Computed values

r2SCAN meta-GGA predicts that C diffusion along the coincidence interface of Mo(110) with N-terminated wurtzite AlN(000-1) (matched at 6:5 surface cells, rotated by 19.5°, AlN strained by 1.4% and -0.6%) (remark: this method missed its lab check; an idealized interface; some host atoms leave their sites in the lowest form) has an Em(C_i) along [-111] of 1.88 eV and an Em(C_i) along [1-12] of 1.88 eV. RPBE predicts that C hopping along the Ir/TiN coincidence interface (Ir(111) ∥ TiN(111), Ti-terminated) (periodic interface cell with 16:13 surface cells, 13.9° between the lattices, TiN strain 0.8% × 0.8%) (remark: the same calculation in r2SCAN missed its lab check; an idealized interface) has an Em(C_i) along [-101] of 2.50 eV and an Em(C_i) along [1-21] of 2.50 eV. RPBE predicts that C diffusion along the Σ3 (111)[1-10] symmetric tilt grain boundary in fcc Ir (remark: the same calculation in r2SCAN missed its lab check) has an Em(C_i) along [1-10] of 1.19 eV and an Em(C_i) along [11-2] of 1.19 eV. r2SCAN meta-GGA gives C interface diffusion at the Ru(0001) ∥ TiN(111) CSL interface (N termination) (periodic interface cell with 16:13 surface cells, 13.9° between the lattices, TiN strain 0.3% × 0.3%) (remark: this method missed its lab check; an idealized interface) an Em(C_i) along [2-1-10] of 1.28 eV and an Em(C_i) along [01-10] of 1.28 eV. r2SCAN meta-GGA predicts that C diffusion along the Σ11 (113)[1-10] symmetric tilt grain boundary in fcc Ag (remark: this method missed its lab check) has an Em(C_i) along [1-10] of 0.77 eV and an Em(C_i) along [33-2] of 0.95 eV.